| compound | symmetry | case | functional | remark | result |
|---|---|---|---|---|---|
| Ta2MoS2Se4 | No. 156 | - | MS0 | - | computed E_g 0.0 eV |
| C15 PuPt2 | - | - | optB88-vdW+SOC | - | total magnetic moment per atom 1.6 μ_B/atom |
| Bi2InS4Cl | No. 12 | - | PBEsol | - | formation enthalpy -0.6 eV atom⁻¹ |
| ordered W0.5Mo0.5O3 | - | two-dimensional crystal, strained +1.6% along both in-plane axes | r2SCAN | doubtful | conduction band minimum below the vacuum level 6.8 eV |